I-substituted cubic ZnS (F-43m) ([I] = 1.6×10²¹ cm⁻³, 6.25% of S sites), neutral dopants on a regular lattice, r2SCAN cell of the dopant-free crystal, SOC off | LAK on r2SCAN geometries (remark: not checked against measurements; the sampled k-points may miss some valleys) | electron Fermi energy (E_F − E_c) with the donors replaced by host atoms and their electrons compensated by jellium 1.075 eV
Y-substituted cubic SrTiO₃ (Pm-3m) ([Y] = 2.1×10²¹ cm⁻³, 12.5% of Sr sites), neutral dopants on a regular lattice, r2SCAN cell of the dopant-free crystal, SOC off | TASK on r2SCAN geometries (remark: not checked against measurements; forms that distort the whole host were lower) | electron Fermi energy (E_F − E_c) from the unperturbed host band structure at the same carrier concentration 0.203 eV | Fermi-level density of states N(E_F) for the same number of electrons in rigid host bands 1.7e+22 per eV per cm³
Ga-doped wurtzite CdS (P6₃mc) with Ga on 2.78% of the Cd sites (5.5×10²⁰ cm⁻³), neutral dopant repeated periodically, cell clamped at the dopant-free r2SCAN+rVV10 lattice, SO coupling ignored | r²SCAN (remark: not checked against measurements) | penetration of the Fermi level into the conduction band 0.931 eV
Cl-substituted cubic SrTiO₃ (Pm-3m) ([Cl] = 1.0×10²¹ cm⁻³, 2.08% of O sites), neutral dopants on a regular lattice, r2SCAN cell of the dopant-free crystal, SOC off | LAK on r2SCAN geometries (remark: not checked against measurements; forms that distort the whole host were lower) | penetration of the Fermi level into the conduction band 0.151 eV
Ta-substituted R3m InGaZnO₄ (Ga-site fraction 4%, dopant density 4.9×10²⁰ cm⁻³), periodically doped crystal, Ga and Zn segregated by layer, neutral dopants, cell held at the pristine r2SCAN size and shape, no spin-orbit interaction | TASK on r2SCAN geometries (remark: not checked against measurements) | electron Fermi energy (E_F − E_c) from the unperturbed host band structure at the same carrier concentration 1.051 eV | Fermi-level density of states N(E_F) for the same number of electrons in rigid host bands 1.7e+21 per eV per cm³
InN:Se (P6₃mc) with [Se] = 4.5×10²⁰ cm⁻³ (1.39% of N sites), neutral dopants on a regular lattice, r2SCAN cell of the dopant-free crystal, SOC off | LAK on r2SCAN geometries (remark: not checked against measurements) | electron Fermi energy (E_F − E_c) from the unperturbed host band structure at the same carrier concentration 1.178 eV | Fermi-level density of states N(E_F) for the same number of electrons in rigid host bands 1e+21 per eV per cm³
ZnSe (F-43m) with Br on 3.12% of the Se sites (6.9×10²⁰ cm⁻³), periodic array of neutral dopants, at the undoped r2SCAN lattice, no spin-orbit coupling | HSE06 on r2SCAN geometries (remark: not checked against measurements; the sampled k-points may miss some valleys) | penetration of the Fermi level into the conduction band 1.197 eV
Ta-doped anatase TiO₂ (I41/amd) with 6.25% of the Ti sites substituted (1.8×10²¹ cm⁻³), neutral dopants on a regular lattice, r2SCAN cell of the dopant-free crystal, SOC off | LAK on r2SCAN geometries (remark: not checked against measurements) | penetration of the Fermi level into the conduction band 0.446 eV
BAs (F-43m) at 3.12% Sn occupancy of the B site (1.1×10²¹ Sn atoms per cm³), neutral dopants on a regular lattice, r2SCAN cell of the dopant-free crystal, SOC off | HSE06 on r2SCAN geometries (remark: not checked against measurements) | penetration of the Fermi level into the conduction band 0.282 eV
BAs (F-43m) at 3.12% S occupancy of the As site (1.1×10²¹ S atoms per cm³), neutral dopants on a regular lattice, r2SCAN cell of the dopant-free crystal, SOC off | LAK on r2SCAN geometries (remark: not checked against measurements) | electron Fermi energy (E_F − E_c) from the unperturbed host band structure at the same carrier concentration 0.292 eV | Fermi-level density of states N(E_F) for the same number of electrons in rigid host bands 6.6e+21 per eV per cm³
AlAs (F-43m) with Si replacing 1.56% of the Al atoms (3.4×10²⁰ cm⁻³), neutral dopants on a regular lattice, r2SCAN cell of the dopant-free crystal, SOC off | LAK on r2SCAN geometries (remark: not checked against measurements) | penetration of the Fermi level into the conduction band 0.172 eV
Br-substituted In₂O₃ (Ia-3, 4.17% of the O sublattice, dopant concentration 1.9×10²¹ cm⁻³), neutral dopants on a regular lattice, r2SCAN cell of the dopant-free crystal, SOC off | LAK on r2SCAN geometries (remark: not checked against measurements) | electron Fermi energy (E_F − E_c) from the unperturbed host band structure at the same carrier concentration 1.654 eV | Fermi-level density of states N(E_F) for the same number of electrons in rigid host bands 2.4e+21 per eV per cm³
BP (F-43m) at 6.25% Se occupancy of the P site (2.7×10²¹ Se atoms per cm³), neutral dopants on a regular lattice, r2SCAN cell of the dopant-free crystal, SOC off | TASK on r2SCAN geometries (remark: not checked against measurements) | penetration of the Fermi level into the conduction band 0.477 eV
chlorine-doped α-Ga₂O₃ (R-3c), 4.17% O-site substitution, 2.6×10²¹ cm⁻³, neutral dopants on a regular lattice, r2SCAN cell of the dopant-free crystal, SOC off | TASK on r2SCAN geometries (remark: not checked against measurements) | penetration of the Fermi level into the conduction band 1.681 eV
fluorine-doped α-Ga₂O₃ (R-3c), 2.08% O-site substitution, 1.3×10²¹ cm⁻³, neutral dopants on a regular lattice, r2SCAN cell of the dopant-free crystal, SOC off | TASK on r2SCAN geometries (remark: not checked against measurements) | electron Fermi energy (E_F − E_c) with the donors replaced by host atoms and their electrons compensated by jellium 1.214 eV
InAlP2 (P-4m2) with Si on 6.25% of the Al sites (6.8×10²⁰ cm⁻³), ordered alloy, periodic array of neutral dopants, at the undoped r2SCAN lattice, no spin-orbit coupling | HSE06 on r2SCAN geometries (remark: not checked against measurements) | electron Fermi energy (E_F − E_c) from the unperturbed host band structure at the same carrier concentration 0.297 eV | Fermi-level density of states N(E_F) for the same number of electrons in rigid host bands 4.6e+21 per eV per cm³